Compound	Space group	System	Method	Remark	Result
tsumoite (bismuth monotelluride)	-	holes	r2SCAN+SOC	The undoped crystal's own electrons and holes change the coefficient by 10 μV/K or more up to 10²⁰ per cm³ at 300 K, up to 10²⁰ at 600 K and up to 10²⁰ at 900 K, and the second set's often at heavier doping and lower temperature too. Those values, of which some even have their sign reversed, hang on the overlap, and on giving electrons and holes the same relaxation time. r2SCAN can close a real gap. HSE06 gives these bands no gap	Seebeck coefficient S at T = 600 K and doping concentration 1e+18 cm⁻³ 7 μV K⁻¹; Seebeck coefficient S at T = 600 K and doping concentration 1e+19 cm⁻³ 12 μV K⁻¹
SnBa₂S₃F₂	Pnma	holes	r2SCAN+SOC	-	Seebeck coefficient S at T = 600 K and doping concentration 1e+18 cm⁻³ 715 μV K⁻¹; Seebeck coefficient S at T = 600 K and doping concentration 1e+19 cm⁻³ 517 μV K⁻¹; Seebeck coefficient S at T = 600 K and doping concentration 1e+20 cm⁻³ 322 μV K⁻¹; Seebeck coefficient S at T = 600 K and doping concentration 1e+21 cm⁻³ 144 μV K⁻¹
hexagonal GST-124	-	electrons	r2SCAN+SOC	The undoped crystal's own electrons and holes change the coefficient by 10 μV/K or more up to 10¹⁸ per cm³ at 300 K, up to 10¹⁹ at 600 K and up to 10²⁰ at 900 K, and the second set's often at heavier doping and lower temperature too. Those values, of which some even have their sign reversed, hang on the gap, and on giving electrons and holes the same relaxation time. r2SCAN usually makes a gap too narrow. HSE06 gives these bands a gap of 0.21 eV	Seebeck coefficient S at T = 600 K and doping concentration 1e+18 cm⁻³ 23 μV K⁻¹
BaTeF₆	Fdd2	holes	HSE06+SOC	The holes are so heavy that they may hop rather than move in bands, which the calculation assumes	Seebeck coefficient S at T = 600 K and doping concentration 1e+18 cm⁻³ 797 μV K⁻¹; Seebeck coefficient S at T = 600 K and doping concentration 1e+19 cm⁻³ 599 μV K⁻¹; Seebeck coefficient S at T = 600 K and doping concentration 1e+20 cm⁻³ 400 μV K⁻¹; Seebeck coefficient S at T = 600 K and doping concentration 1e+21 cm⁻³ 200 μV K⁻¹
magnesium ultraphosphate	P2₁/c	holes	r2SCAN+SOC	The holes are so heavy that they may hop rather than move in bands, which the calculation assumes	Seebeck coefficient S at T = 600 K and doping concentration 1e+18 cm⁻³ 778 μV K⁻¹; Seebeck coefficient S at T = 600 K and doping concentration 1e+19 cm⁻³ 579 μV K⁻¹; Seebeck coefficient S at T = 600 K and doping concentration 1e+20 cm⁻³ 380 μV K⁻¹; Seebeck coefficient S at T = 600 K and doping concentration 1e+21 cm⁻³ 176 μV K⁻¹
Al₃ScC₃	P6₃/mmc	holes	r2SCAN+SOC	The undoped crystal's own electrons and holes change the coefficient by 10 μV/K or more up to 10¹⁹ per cm³ at 600 K and up to 10²⁰ at 900 K, and the second set's often at heavier doping and lower temperature too. Those values, of which some even have their sign reversed, hang on the gap, and on giving electrons and holes the same relaxation time. r2SCAN usually makes a gap too narrow. HSE06 gives these bands a gap of 0.74 eV	Seebeck coefficient S at T = 600 K and doping concentration 1e+18 cm⁻³ 19 μV K⁻¹; Seebeck coefficient S at T = 600 K and doping concentration 1e+21 cm⁻³ 59 μV K⁻¹
WY₃B₇	Cmcm	holes	r2SCAN+SOC	The undoped crystal's own electrons and holes change the coefficient by 10 μV/K or more up to 10²¹ per cm³ at 300 K, up to 10²¹ at 600 K and up to 10²¹ at 900 K, and the second set's often at heavier doping and lower temperature too. Those values, of which some even have their sign reversed, hang on the overlap, and on giving electrons and holes the same relaxation time. r2SCAN can close a real gap. HSE06 gives these bands no gap	Seebeck coefficient S at T = 600 K and doping concentration 1e+19 cm⁻³ -7 μV K⁻¹; Seebeck coefficient S at T = 600 K and doping concentration 1e+20 cm⁻³ -2 μV K⁻¹
cubic cesium calcium tribromide	-	electrons	HSE06+SOC	-	Seebeck coefficient S at T = 600 K and doping concentration 1e+18 cm⁻³ -448 μV K⁻¹; Seebeck coefficient S at T = 600 K and doping concentration 1e+19 cm⁻³ -255 μV K⁻¹; Seebeck coefficient S at T = 600 K and doping concentration 1e+20 cm⁻³ -108 μV K⁻¹
K4P3	Cmcm	electrons	r2SCAN+SOC	The undoped crystal's own electrons and holes change the coefficient by 10 μV/K or more up to 10²⁰ per cm³ at 300 K, up to 10²¹ at 600 K and up to 10²¹ at 900 K, and the second set's often at heavier doping and lower temperature too. Those values, of which some even have their sign reversed, hang on the overlap, and on giving electrons and holes the same relaxation time. r2SCAN can close a real gap. HSE06 gives these bands no gap	Seebeck coefficient S at T = 600 K and doping concentration 1e+18 cm⁻³ 3 μV K⁻¹; Seebeck coefficient S at T = 600 K and doping concentration 1e+19 cm⁻³ 3 μV K⁻¹
downeyite (selenious anhydride)	-	electrons	HSE06+SOC	-	Seebeck coefficient S at T = 600 K and doping concentration 1e+18 cm⁻³ -657 μV K⁻¹; Seebeck coefficient S at T = 600 K and doping concentration 1e+19 cm⁻³ -460 μV K⁻¹; Seebeck coefficient S at T = 600 K and doping concentration 1e+20 cm⁻³ -268 μV K⁻¹; Seebeck coefficient S at T = 600 K and doping concentration 1e+21 cm⁻³ -110 μV K⁻¹
dicopper sulfide	P4₃2₁2	electrons	HSE06+SOC	-	Seebeck coefficient S at T = 600 K and doping concentration 1e+18 cm⁻³ -446 μV K⁻¹; Seebeck coefficient S at T = 600 K and doping concentration 1e+19 cm⁻³ -258 μV K⁻¹; Seebeck coefficient S at T = 600 K and doping concentration 1e+20 cm⁻³ -123 μV K⁻¹
rubidium hexafluorotitanate(IV)	P6₃mc	holes	HSE06+SOC	The holes are so heavy that they may hop rather than move in bands, which the calculation assumes	Seebeck coefficient S at T = 600 K and doping concentration 1e+18 cm⁻³ 916 μV K⁻¹; Seebeck coefficient S at T = 600 K and doping concentration 1e+19 cm⁻³ 718 μV K⁻¹; Seebeck coefficient S at T = 600 K and doping concentration 1e+20 cm⁻³ 519 μV K⁻¹; Seebeck coefficient S at T = 600 K and doping concentration 1e+21 cm⁻³ 321 μV K⁻¹